Simulation summary

Li2RaGeSe4 (space group I-42m), neutral Ra vacancy, 32-atom cell
functional: DFT-r2SCAN
maximum atom-resolved spin moment: 0.127 Bohr magnetons

(100)-oriented CuK2Se4V surface (space group Fddd), 5.5 Å thick film
functional: HISS
maximum atom-resolved spin moment: 2.109 Bohr magnetons